First-principles data

With r2SCAN+rVV10, we obtain for the band of the rock of CH3 bonded to N (mixed with the bend of OH bonded to Si; antisymmetric N-C stretch of CH3 bonded to N; the 3rd highest in wavenumber of 3 such; one mode per cell) at the reacting site after the step O-H* + Mo(NMe2)4 → O-Mo(NMe2)3* + HNMe2 on hydroxylated α-cristobalite SiO2(101) (single silanols, 4.9 OH/nm²) (simulation cell of 1.6 nm²) (remark: the product may have lower forms) a share of the named motion in the band of 31 %.